DFT results

Re₃Al [No. 63] / r2SCAN / DOS near EF (about ±0.2 eV): 0.676 states/eV per atom
fcc Cu, under an applied pressure of 2.5 GPa / LDA / DOS near EF (about ±0.2 eV): 0.283 states/eV per atom / mean carrier speed at the Fermi energy: 11.36 10⁵ m/s
Ge3Si3C2 [P3m1] / TPSS / DOS near EF (about ±0.2 eV): 0.212 states/eV per atom
Cs2PdF4 [I4/mmm] / LDA / DOS near EF (about ±0.2 eV): 0.234 states/eV per atom
VFeC [P3m1], +0.8% uniaxial strain along [0001] / PW91 / DOS near EF (about ±0.2 eV): 0.897 states/eV per atom / mean carrier speed at the Fermi energy: 2.350 10⁵ m/s / spin polarisation in the vicinity of the Fermi level: 20.52 % / maximum local spin moment: 1.117 Bohr magnetons
Ca₂In₃As₃ [No. 99], +0.5% strain applied along the [110] axis / LDA / DOS near EF (about ±0.2 eV): 0.282 states/eV per atom
CoIr₃Ni₂Si₃ [No. 119] / LDA / DOS near EF (about ±0.2 eV): 1.076 states/eV per atom / spin polarisation in the vicinity of the Fermi level: -26.44 % / maximum local spin moment: 0.771 Bohr magnetons
V₂O₅ [No. 139], under an applied pressure of 2 GPa / r2SCAN / DOS near EF (about ±0.2 eV): 0.240 states/eV per atom
PrN [Fm-3m] / r2SCAN / DOS near EF (about ±0.2 eV): 3.250 states/eV per atom / mean carrier speed at the Fermi energy: 0.506 10⁵ m/s / spin polarisation in the vicinity of the Fermi level: 96.50 % / maximum local spin moment: 1.763 Bohr magnetons
MoReS2Te2, sheet, +1.2% uniaxial strain along a shortest lattice vector / PBEsol / DOS near EF (about ±0.2 eV): 0.528 states/eV per atom / energy difference ΔE with respect to the unstrained lattice: 1.303 meV per atom / uniaxial stress (tension positive): 1.076 N/m
MoHfC₂ [No. 164], in the unit cell of MoCrC₂ / PBE / DOS near EF (about ±0.2 eV): 0.624 states/eV per atom / mean carrier speed at the Fermi energy: 3.480 10⁵ m/s
PtIr3 [P2/m] / LAK / DOS near EF (about ±0.2 eV): 1.149 states/eV per atom / mean carrier speed at the Fermi energy: 5.219 10⁵ m/s
TiPt₃Si₄ [No. 6] / LAK / DOS near EF (about ±0.2 eV): 0.483 states/eV per atom
PtNiSi2 [Pmn21], +2.4% uniaxial strain along [100], other dimensions held / PBEsol / DOS near EF (about ±0.2 eV): 0.270 states/eV per atom / energy difference ΔE with respect to the unstrained lattice: 5.999 meV per atom / axial stress under uniaxial loading (tensile positive): 6.004 GPa
Pt₃Ge [No. 12], under an applied pressure of 6 GPa / PBEsol (remark: doubtful) / DOS near EF (about ±0.2 eV): 0.228 states/eV per atom
Ag₂Ga₃Al₃ [No. 115] / PBE / DOS near EF (about ±0.2 eV): 0.358 states/eV per atom
GeSi₃C₃Sn [No. 156], under biaxial strain of +1.5% in the (0001) plane / PBEsol / DOS near EF (about ±0.2 eV): 0.126 states/eV per atom / mean in-plane stress (negative in compression): 3.615 GPa
Sn₂GeSi [No. 12] / PBE (remark: doubtful) / DOS near EF (about ±0.2 eV): 0.079 states/eV per atom
WMo₂CrN₄ [No. 164] / PBE / DOS near EF (about ±0.2 eV): 0.461 states/eV per atom
Hf3Ru2N5 [Immm] / PBE / DOS near EF (about ±0.2 eV): 0.242 states/eV per atom
SrCaFeTaO₆ [No. 216] / PW91 / DOS near EF (about ±0.2 eV): 0.234 states/eV per atom / spin polarisation in the vicinity of the Fermi level: 6.13 % / maximum local spin moment: 3.803 Bohr magnetons
NiCoPt2 [Cmmm], -2% biaxial strain in the (010) plane / vdW-DF-cx / DOS near EF (about ±0.2 eV): 1.275 states/eV per atom / mean carrier speed at the Fermi energy: 3.025 10⁵ m/s / spin polarisation in the vicinity of the Fermi level: -56.87 % / maximum local spin moment: 1.740 Bohr magnetons
Pb₂RuTaO₆ [No. 225], under an applied pressure of 4 GPa / PBEsol / DOS near EF (about ±0.2 eV): 0.336 states/eV per atom / spin polarisation in the vicinity of the Fermi level: -53.40 % / maximum local spin moment: 0.701 Bohr magnetons
NbW₂ [No. 164] / PBE / DOS near EF (about ±0.2 eV): 0.449 states/eV per atom / mean carrier speed at the Fermi energy: 7.802 10⁵ m/s
CeRuPO [No. 129], under an applied pressure of 20 GPa / r²SCAN+rVV10 (remark: doubtful: the average over energy may be far from the value at the Fermi level itself, and can even change the other way) / DOS near EF (about ±0.2 eV): 0.424 states/eV per atom / spin polarisation in the vicinity of the Fermi level: 43.83 %
TiVSi₂ [No. 71] / r2SCAN / DOS near EF (about ±0.2 eV): 0.560 states/eV per atom / mean carrier speed at the Fermi energy: 4.577 10⁵ m/s
HfTa [No. 123] / AM05 / DOS near EF (about ±0.2 eV): 1.337 states/eV per atom
Pt₂RuNiGe₄ [No. 6], under an applied pressure of 1.5 GPa / RPBE / DOS near EF (about ±0.2 eV): 0.311 states/eV per atom
TaW₆Mo [No. 166], +2.25% shear deformation between [0001] and [11̄00] / PBEsol / DOS near EF (about ±0.2 eV): 0.393 states/eV per atom / energy difference ΔE with respect to the unstrained lattice: 3.832 meV per atom / stress in shear: 3.459 GPa
AgAl₄ [No. 187], (112̄0) in-plane biaxial strain of +2%, no out-of-plane cell relaxation / PBEsol / DOS near EF (about ±0.2 eV): 0.377 states/eV per atom / energy difference ΔE with respect to the unstrained lattice: 6.912 meV per atom / mean in-plane stress (negative in compression): 3.275 GPa
KSrWNbO₆ [No. 216] / PBEsol / DOS near EF (about ±0.2 eV): 0.234 states/eV per atom
Be4ReGa [F-43m], +2% uniaxial strain along [111] / PBE / DOS near EF (about ±0.2 eV): 0.521 states/eV per atom